Computed values

Nb1 Te4 W1 in No. 164, neutral Nb vacancy defect (v_Nb), supercell size: 48 atoms
functional: r²SCAN+SOC
remark: doubtful: the cells may differ in a second way, such as a distortion that only some of them made, so their differences needn't come from the stated change
density of states within about 0.4 eV of the Fermi level: 0.387 states/eV per atom

C1 N3 Y8 in No. 166, La-for-Y substitution (La_Y) (next to 3 N), 1/32 substitution
functional: MVS
density of states within about 0.4 eV of the Fermi level: 0.579 states/eV per atom

Ba2 Cu3 Pd1 Sb4 in No. 115
functional: HSE06
remark: doubtful
density of states within about 0.4 eV of the Fermi level: 0.312 states/eV per atom

Cu1 Hf6 Zn5 in No. 12, Ga-for-Zn substitution (Ga_Zn) (site 1 of 3), 1/10 substitution
functional: PBEsol
density of states within about 0.4 eV of the Fermi level: 0.600 states/eV per atom

V2W in I4/mmm
functional: r²SCAN-L
density of states within about 0.4 eV of the Fermi level: 1.227 states/eV per atom

rock-salt tantalum carbide
functional: AM05
density of states within about 0.4 eV of the Fermi level: 0.318 states/eV per atom

Cu5ZnO8 in I-4m2, Li substituting for Cu (4-fold site), 1 in 10
functional: HSE06
remark: doubtful: the run may have ended in a false, metastable or unconverged electronic or spin state
density of states within about 0.4 eV of the Fermi level: 0.198 states/eV per atom
spin polarisation near the Fermi level: -32.53 %

EuCoGe3 in I4mm
functional: PBEsol
density of states within about 0.4 eV of the Fermi level: 1.409 states/eV per atom
spin polarisation near the Fermi level: 73.51 %
largest spin moment on one atom: 6.655 μB

Ge2 Si1 Sn3 in No. 25, Al-for-Si substitution (Al_Si) (site 1 of 2), 1/4 substitution
functional: PBEsol
density of states within about 0.4 eV of the Fermi level: 0.190 states/eV per atom

Mg1 Ti1 in No. 129
functional: HSE12s
density of states within about 0.4 eV of the Fermi level: 0.484 states/eV per atom

S3 Sn2 Te5 W2 in No. 1
functional: HSEsol
density of states within about 0.4 eV of the Fermi level: 0.340 states/eV per atom

Ag1 F6 Pt1 in No. 148, neutral antisite Pt on the Ag sublattice (Pt_Ag), supercell size: 32 atoms
functional: PBEsol
density of states within about 0.4 eV of the Fermi level: 0.652 states/eV per atom

As1 Co1 Hf1 in No. 62
functional: BEEF-vdW
density of states within about 0.4 eV of the Fermi level: 0.448 states/eV per atom

Ru1 Ti2 Zn1 in No. 123, Ga-for-Zn substitution (Ga_Zn), 1/8 substitution
functional: OFR2
density of states within about 0.4 eV of the Fermi level: 0.546 states/eV per atom

LaScPt2O8 in P-1
functional: BEEF-vdW
density of states within about 0.4 eV of the Fermi level: 0.535 states/eV per atom

Co3 Fe1 Mn1 Ni3 in No. 47, Cr-for-Mn substitution (Cr_Mn), 1/4 substitution
functional: r²SCAN
remark: doubtful
density of states within about 0.4 eV of the Fermi level: 0.726 states/eV per atom
spin polarisation near the Fermi level: -55.05 %
net spin moment of the cell: 47.81 μB
largest spin moment on one atom: 3.530 μB